hydrogen-passivated Si(100)-2×1 surface with a single H on every dimer atom, surface Si atom (bonded to H and 2 Si, and to Cl of the adsorbate; level with the adsorbate-free surface's top heavy atom) beside reacted GaCl3 (inserted into a surface Si-Si bond), coverage 0.85 per nm² by r2SCAN+rVV10 (remark: other products may be lower) → bond length Si-H 1.49 Å, bond length Si-Si 2.34 Å, bond length Si-Cl (to the adsorbate) 2.13 Å